At the optB88-vdW//rev-vdW-DF2 level, the surface reaction Ta(CH3)2NCl2(ads) → Ta(CH3)2Cl2(ads) + N(ads) on ε-TaN(10-11) with N termination (remark: the same calculation in rev-vdW-DF2 missed its lab check; a lower path, on which other bonds change too, may exist; the barrier may be too low, as DFT didn't follow the whole path) shows an ETS − EIS, with the adsorbed reactant as initial state of 1.50 eV.

According to r2SCAN+rVV10//rev-vdW-DF2, the reaction SiHOC(CF3)(CHC(CF3)(O))* → hfac* + SiH* on Rh(211) (hfac: hexafluoroacetylacetonate) (remark: the same calculation in rev-vdW-DF2 missed its lab check; a lower path, on which other bonds change too, may exist; the saddle is mainly another motion than the bond's breaking; the slab's lower magnetic state isn't used) has an ETS − EIS, with the adsorbed reactant as initial state of 0.81 eV.